Cs2CdGeSO3 (space group P1) by MACE-MPA-0 (machine-learned potential) → ΔEf -1.45 eV per atom